Simulation summary

According to GFN1-xTB (tight binding), Al3 As1 P2 (P3m1, trigonal) (uniaxial [11̄00] strain of -1.5%) has a strain energy of 1.421 meV per atom and a uniaxial tensile stress (negative in compression) of -1.412 GPa.
At the SevenNet-l3i5 (machine-learned potential) level, lithium calcium germanate (I4̄2m, tetragonal) (biaxially strained by -1.5% in the (001) plane, cell otherwise fixed) shows a strain energy of 4.066 meV per atom and a mean biaxial stress (tension positive) of -3.960 GPa.
At the DFT-PBE level, a 2D slab of Ge1 O2 Sn1 (+2.4% uniaxial strain along the shortest lattice vector, other dimensions fixed) shows a strain energy of 1.747 meV per atom and a uniaxial stress as force per unit width (positive for tension) of 0.772 N/m.
According to GFN1-xTB (tight binding), As6 Ga2 In5 P1 (R3m, rhombohedral) (-1.5% (0001) biaxial strain) has a strain energy of 3.400 meV per atom and a mean biaxial stress (tension positive) of -1.407 GPa.
According to DFT (LDA), AgInAsCl (P3m1) (-2% biaxial strain in the (0001) plane) has a strain energy of 6.022 meV per atom and a mean biaxial stress (tension positive) of -1.844 GPa.
At the MACE-MPA-0+D3(BJ) (machine-learned potential) level, Lu1 O8 Si2 Ta1 (I4̄, tetragonal) (-1.2% (001) biaxial strain) shows a strain energy of 4.322 meV per atom and a mean biaxial stress (tension positive) of -5.916 GPa.
At the PET-OMat-S+D3(BJ) (machine-learned potential) level, Cd3 Se2 Te2 Zn1 (Cm, monoclinic) (uniaxial [001] strain of -1%) shows a strain energy of 0.407 meV per atom and a uniaxial tensile stress (negative in compression) of -0.425 GPa.
At the GFN1-xTB (tight binding) level, N5 Nb1 Ti4 (R3̄m, rhombohedral) (uniaxial strain ∥ [0001]: +1.6%, transverse dimensions constant) shows a strain energy of 2.463 meV per atom and a uniaxial tensile stress (negative in compression) of 5.278 GPa.
At the rigid-ion Morse (force field) level, Ge1 O8 Si1 Zr2 (I4̄, tetragonal) (uniaxial [100] strain of -2%) shows a strain energy of 4.817 meV per atom and a uniaxial tensile stress (negative in compression) of -7.441 GPa.
At the DFT-PBE level, Ba4 K1 O1 Sb3 (I4/mcm, tetragonal) (biaxially strained by -2.25% in the (010) plane, cell otherwise fixed) shows a strain energy of 7.589 meV per atom and a mean biaxial stress (tension positive) of -1.537 GPa.
At the DFT (LDA) level, a 2D slab of Ga1 In5 Se6 (strained +4.8% along both in-plane axes) shows a strain energy of 34.24 meV per atom and a mean normal membrane stress (tension positive) of 3.078 N/m.
At the PET-MAD-S 1.6 (machine-learned potential) level, cubic Ba₂BiTaO₆ (Fm3̄m, cubic) (uniaxial [111] strain of +1%) shows a strain energy of 0.528 meV per atom and a uniaxial tensile stress (negative in compression) of 1.064 GPa.
At the SevenNet-l3i5 (machine-learned potential) level, Hf2 O8 Si1 Sn1 (I4̄m2, tetragonal) (-2% (100) biaxial strain) shows a strain energy of 13.96 meV per atom and a mean biaxial stress (tension positive) of -9.472 GPa.
At the DFT-PBEsol level, Al4 As2 P1 Sb1 (Pm, monoclinic) (biaxially strained by -2.25% in the (010) plane, cell otherwise fixed) shows a strain energy of 13.19 meV per atom and a mean biaxial stress (tension positive) of -4.059 GPa.
At the DFT-r2SCAN level, Ge9 Si1 (R3m, rhombohedral) (-0.5% (0001) biaxial strain) shows a strain energy of 0.683 meV per atom and a mean biaxial stress (tension positive) of -0.968 GPa.
According to PET-OMAD-S (machine-learned potential), Ga2AlP3 (C222) (-1.5% biaxial strain in the (010) plane) has a strain energy of 3.539 meV per atom and a mean biaxial stress (tension positive) of -1.883 GPa.
According to DFT-PBE, SiGe (R-3m) (-0.5% biaxial strain in the (11-20) plane) has a strain energy of 0.632 meV per atom and a mean biaxial stress (tension positive) of -0.875 GPa.
At the DFT-PBE level, Nb2 O10 Ta1 V1 (Pm, monoclinic) (uniaxial [010] strain of -1.2%) shows a strain energy of 1.372 meV per atom and a uniaxial tensile stress (negative in compression) of -2.479 GPa.
According to MACE-MPA-0 (machine-learned potential), Pb1 S5 Sn4 (I4/mmm, tetragonal) (biaxially strained by +1.6% in the (001) plane, cell otherwise fixed) has a strain energy of 5.435 meV per atom and a mean biaxial stress (tension positive) of 2.046 GPa.
At the PET-MAD-S 1.6 (machine-learned potential) level, Ga1 O6 Sc3 (R3, rhombohedral) (-1.5% (112̄0) biaxial strain) shows a strain energy of 4.867 meV per atom and a mean biaxial stress (tension positive) of -4.754 GPa.
At the DFT-PBE level, C2 Si1 Sn1 (P4̄m2, tetragonal) (+1.6% (001) biaxial strain) shows a strain energy of 6.052 meV per atom and a mean biaxial stress (tension positive) of 4.560 GPa.
At the SevenNet-0 (machine-learned potential) level, N3 Nb1 Ti2 (P3̄m1, trigonal) (-1.2% (0001) biaxial strain) shows a strain energy of 2.762 meV per atom and a mean biaxial stress (tension positive) of -3.728 GPa.
At the MACE-MPA-0+D3(BJ) (machine-learned potential) level, H4 Mg3 O5 (P3̄m1, trigonal) (uniaxial [11̄00] strain of +2.4%) shows a strain energy of 2.618 meV per atom and a uniaxial tensile stress (negative in compression) of 4.121 GPa.
At the MACE-MPA-0 (machine-learned potential) level, stannite Ag₂ZnSnTe₄ (uniaxial strain ∥ [001]: -4.5%, transverse dimensions constant) shows a strain energy of 10.50 meV per atom and a uniaxial tensile stress (negative in compression) of -2.316 GPa.